r²SCAN ΔSCF run on alpha-quartz SiO2 (P3221), C on O's site next to interstitial Na, charge -1, atom: C with 3 Si at 1.75 to 1.76 Å, part of the defect (remark: such values missed their lab check) finished: ΔEB(C 1s) relative to C_Si (q = 0) = -11.61 eV, C 1s initial-state CLS vs. C_Si (q = 0) = -10.49 eV, final-state component of the C 1s CLS (vs. C_Si with q = 0) = -1.12 eV